{"compound": "the gas-phase dissociative electron attachment e⁻ + SiH(OMe)2 → SiH(OMe) + OCH3⁻", "method": "r2SCAN-D4//ωB97X-D3(BJ)", "remark": "not checked against measurements", "thermochemical threshold energy at 0 K [eV]": 2.02}
{"compound": "gas-phase dissociative electron attachment e⁻ + S2 → S⁻ + S", "system": "parent molecule: disulfur", "method": "B2GP-PLYP-D3(BJ)//ωB97X-D3(BJ)", "remark": "not checked against measurements", "thermochemical threshold energy at 0 K [eV]": 2.35}